[r2SCAN] La2CuGeN in P21/m: mean Bader basin volume (La) = 22.4 Å³, mean Bader basin volume (Cu) = 16.2 Å³, mean Bader basin volume (Ge) = 30.4 Å³, mean Bader basin volume (N) = 15.4 Å³
[r2SCAN] Ca3Y5 in P4/mmm: mean Bader basin volume (Ca) = 32.5 Å³, mean Bader basin volume (Y) = 38.2 Å³